Calculations on Ge at the Ru(0001)/Ta-terminated WC-type TaN(0001) coincidence interface (most favorable segregation site, 1 solute per 1.01 nm², supercell with 16:13 surface cells, rotation angle 13.9°, in-plane strains in TaN of 2.2% and 2.2%) with r²SCAN (remark: an idealized interface, with no sites tried inside the TaN) yield a distance from the Ge solute to the nearest Ru atom of 2.45 Å, a distance from the Ge solute to the nearest Ta atom of 2.58 Å, a Bader charge of the Ge solute of -0.04 e and a Voronoi volume VV of solute Ge of 14.0 Å³.